DFT-PBEsol gives the point defect V_{Sr}^{×} in Sr2IrPt3Al4 [P-4m2] (30-atom cell, from the pure elements) a ΔE_f of 3.31 eV.
DFT-PBEsol gives the point defect As_{Bi} (site 2 of 4) in K2Bi8Se13 [P-1] (1 in 16) a theoretical maximum gap around the Fermi energy of 0.644 eV and a theoretical HOMO-LUMO energy gap ΔE_HL of 0.644 eV. When undoped K2Bi8Se13 (β, P21/m) is measured, the optical gap is 0.59 eV (infrared absorption).
DFT (r2SCAN) predicts that a (010)-oriented Cu2SnS3 surface [Fdd2] (5.7 Å film) has a mean distance to the closest neighbouring atom of 2.284 Å, an extent of the slab's atomic coordinates along the surface normal of 4.152 Å and a separation of the closest pair of atoms of 2.240 Å.
DFT-PBEsol predicts that Si substituting for Sb in InAl3P2Sb2 [Cmm2] (1 in 8) has an energy of substitution of 0.89 eV.
PET-OMat-S+D3(BJ) (machine-learned potential) gives the point defect Sb_{S}^{×} (6-fold site) in InSbSTe2 [P1] (30-atom cell, from the pure elements) a ΔE_f of 1.21 eV.
DFT-PBEsol gives a (100)-oriented TiV2Mn surface [Immm] (5.8 Å film) a DOS within ~0.2 eV of E_F of 1.189 states/eV per atom, a spin polarisation near the Fermi level of 20.13 % and a maximum site-projected spin moment of 3.199 Bohr magnetons.
DFT (r2SCAN) gives the (100) surface of BaGa3Al [I4mm] (9.1 Å film) a specific surface energy of 0.78 J/m^2.
DFT (LDA) gives a (010)-oriented PdAu4Al surface [Amm2] (8.0 Å film) (remark: doubtful: it includes the strain energy of another functional's geometry) a specific surface energy of 1.61 J/m^2.
HSE03 predicts that the point defect V_{Cu}^{×} in ZrCu4Zn [F-43m] (24-atom cell) has a DOS within ~0.4 eV of E_F of 0.320 states/eV per atom.
PBEsol+DMFT gives Ni5CuAu3 [Imm2] a maximum PM-phase persistent d-shell moment of 0.379 Bohr magnetons, a largest unscreened (instantaneous) d-shell local moment of 1.021 Bohr magnetons and a quasi-particle mass in units of the bare band mass of 2.526.
hybrid DFT (HSE06) gives a (10-10)-oriented ScZnIn surface [P-62m] (13.1 Å film) a work function Φ of 4.00 eV.
DFT (r2SCAN) gives MoRu3 [P6_3/mmc] a mass per unit volume of 11.86 g/cm3, a mean distance to the closest neighbouring atom of 2.676 Å, a lattice parameter a of 5.463 Å, a c-axis length of 4.324 Å and an average distance from Mo to its 12 nearest neighbors of 2.704 Å.